First-principles data

r²SCAN run on (1 1 0)-oriented VCo₈ surface (I4/mmm, tetragonal), 5.2 Å thick (remark: doubtful) finished: average DOS within approximately ±0.2 eV of the Fermi level = 0.707 states/eV per atom, electron spin polarization in an energy window around EF = -46.92 %, maximum site-projected spin moment = 1.887 Bohr magnetons
MS-B86bl run on CaRuRhAs₂ (I-4m2, tetragonal) finished: average DOS within approximately ±0.2 eV of the Fermi level = 0.363 states/eV per atom
SOGGA run on V9W (P21/m), (010) surface, 8.4 Å film finished: average DOS within approximately ±0.2 eV of the Fermi level = 1.464 states/eV per atom
r²SCAN+rVV10 run on (11-20)-oriented CrMo₃C₂N₂ surface (P3m1, trigonal), 4.2 Å thick finished: average DOS within approximately ±0.2 eV of the Fermi level = 0.645 states/eV per atom
HSE06 run on YbAu₂Si₂, slab model of the (100) surface, about 11 Å thick, with nickel in place of the outermost gold finished: average DOS within approximately ±0.2 eV of the Fermi level = 0.363 states/eV per atom
r²SCAN+SOC run on (1 1 0)-oriented Ca₃Ag₂Zn surface (P4/mmm, tetragonal), 10.2 Å thick finished: average DOS within approximately ±0.2 eV of the Fermi level = 0.783 states/eV per atom
r²SCAN+SOC run on Ti₂TaNbC₃ (R3m, rhombohedral) finished: average DOS within approximately ±0.2 eV of the Fermi level = 0.525 states/eV per atom
HSE06 run on Pd6Cu2Ge (C2/m), (001) surface, 15.4 Å film finished: average DOS within approximately ±0.2 eV of the Fermi level = 0.286 states/eV per atom
HISS+SOC run on (10-10)-oriented Ca₃PtAl₃Sn₂ surface (P-62m, hexagonal), 12.5 Å thick finished: average DOS within approximately ±0.2 eV of the Fermi level = 0.341 states/eV per atom
PBEsol run on (0 0 1)-oriented Zr₅Se₄ surface (I4/m, tetragonal), 7.2 Å thick finished: average DOS within approximately ±0.2 eV of the Fermi level = 0.832 states/eV per atom
vdW-DF-C09 run on (0 1 0)-oriented BaPtZn₃ surface (Cmc2₁, orthorhombic), 6.0 Å thick finished: average DOS within approximately ±0.2 eV of the Fermi level = 0.627 states/eV per atom
r²SCAN run on AuIn₃, slab model of the (100) surface, ~10 Å thick finished: average DOS within approximately ±0.2 eV of the Fermi level = 0.451 states/eV per atom